According to DD-PBE0 on HSE06 geometries, a C_N-H_i pair in β-Si3N4 (charge -1, spin 1/2, on the N site with 3 Si at a mean 1.74 Å, about Cs symmetry, nucleus: Si with 4 N at 1.73 to 1.84 Å, with the most spin, mean of 2 alike) (remark: this charge is never the stable one) has a net spin within the atom's Voronoi cell of 0.222 electrons.

According to DD-PBE0 on HSE06 geometries, an Ir_Si center in alpha-quartz SiO2 in P3_221 (charge 0, spin 3/2, about C1 symmetry, nucleus: Si with 4 O at 1.61 to 1.62 Å, 3.19 Å from the atom with the most spin) has a net spin within the atom's Voronoi cell of 0.006 electrons.

According to HSE06 hybrid DFT, a Mg_Si center in c-Si (charge 0, spin 1, about C3v symmetry, nucleus: Mg with 4 Si at 2.49 to 2.61 Å, part of the defect, 2.58 Å from the atom with the most spin) has a net spin within the atom's Voronoi cell of 0.226 electrons, a PAW-sphere s spin population of the atom of -0.003 electrons, an integrated p spin density inside the atomic PAW sphere of 0.038 electrons and a d-projected spin magnetization within the atom's PAW sphere of 0.007 electrons.

According to r²SCAN on HSE06 geometries, a vacancy of Ge next to interstitial O in diamond-cubic Ge in Fd-3m (at the measured lattice, charge -1, spin 1/2, about Cs symmetry, nucleus: Ge with 4 Ge at 2.45 to 2.49 Å, 7.51 Å from the atom with the most spin) (remark: probably depends on the cell's size; sensitive to the k-mesh) has a net spin within the atom's Voronoi cell of 0.026 electrons.

According to DD-PBE0 on HSE06 geometries, a P_Si-Vac_Si pair in 4H-SiC (4H polytype, charge 0, spin 3/2, on the hexagonal site of Si and the quasi-cubic site of Si, about Cs symmetry, nucleus: Si with 4 C at 1.84 to 1.90 Å, 3.71 Å from the atom with the most spin, mean of 2 alike) has a net spin within the atom's Voronoi cell of 0.011 electrons.

According to HSE06 hybrid DFT, a F_O-N_i pair in monoclinic HfO2 in P2_1/c (charge +1, spin 1/2, on the O site with 3 Hf at a mean 2.08 Å, about C1 symmetry, nucleus: Hf with 7 O at 2.04 to 2.31 Å and 1 N at 2.78 Å, 2.78 Å from the atom with the most spin) (remark: this charge is never the stable one) has a net spin within the atom's Voronoi cell of 0.002 electrons and a d-projected spin magnetization within the atom's PAW sphere of 0.001 electrons.

According to HSE06 hybrid DFT, a F_i-H_i pair in monoclinic ZrO2 in P2_1/c (charge -1, spin 1/2, about C1 symmetry, nucleus: Zr with 7 O at 2.05 to 2.28 Å, 5.74 Å from the atom with the most spin) (remark: this charge is never the stable one) has a net spin within the atom's Voronoi cell of 0.005 electrons, a PAW-sphere s spin population of the atom of 0.001 electrons and a d-projected spin magnetization within the atom's PAW sphere of 0.004 electrons.

At the HSE06 hybrid DFT level, a Mg_Sn center in rutile SnO2 (charge +1, spin 3/2, about Cs symmetry, nucleus: Sn with 6 O at 2.02 to 2.20 Å, 2.2 Å from the atom with the most spin, mean of 2 alike) (remark: a lower, rearranged state exists; the ground state is unsure) shows a net spin within the atom's Voronoi cell of -0.007 electrons, a PAW-sphere s spin population of the atom of -0.003 electrons, an integrated p spin density inside the atomic PAW sphere of -0.007 electrons, a d-projected spin magnetization within the atom's PAW sphere of -0.003 electrons and a f component of the site's PAW-sphere spin magnetisation of 0.001 electrons.

According to DD-PBE0 on HSE06 geometries, an Y_In center in cubic In2O3 (charge +1, spin 1/2, on the In site with 6 O at a mean 2.19 Å, about C2 symmetry, nucleus: Y with 6 O at 2.19 to 2.30 Å, part of the defect, 3.69 Å from the atom with the most spin) has a net spin within the atom's Voronoi cell of 0.000 electrons.

At the PBEsol on HSE06 geometries level, a Ge_Hf center in HfSiO4 in I4_1/amd (charge -1, spin 1/2, about C2v symmetry, nucleus: Ge with 6 O at 2.07 to 2.20 Å, part of the defect and with the most spin) (remark: this charge is never the stable one) shows a net spin within the atom's Voronoi cell of 0.411 electrons.

At the PBEsol on HSE06 geometries level, a Vac_Ga-Vac_P pair in zinc-blende GaP (charge +2, spin 1, about Cs symmetry, nucleus: P with 3 Ga at 2.35 to 2.36 Å, with the most spin) shows a net spin within the atom's Voronoi cell of 0.443 electrons.

According to r²SCAN on HSE06 geometries, interstitial F next to interstitial H in InGaZnO4 in P2/m (Ga and Zn ordered in rows, charge +1, spin 1/2, about C1 symmetry, nucleus: F with 2 Zn at 1.96 to 1.99 Å, 1 Ga at 2.02 Å and 1 H at 2.08 Å, part of the defect, 4.31 Å from the atom with the most spin) (remark: a lower, rearranged state exists) has a net spin within the atom's Voronoi cell of 0.015 electrons.

At the HSE06 hybrid DFT level, a Vac_Ge-F_i pair in zinc-blende Si0.5Ge0.5 (an ordered alloy, charge -1, spin 1, about Cs symmetry, nucleus: Si with 1 F at 1.63 Å and 3 Si at 2.34 Å, part of the defect, 4.12 Å from the atom with the most spin) shows a net spin within the atom's Voronoi cell of 0.001 electrons and an integrated p spin density inside the atomic PAW sphere of 0.001 electrons.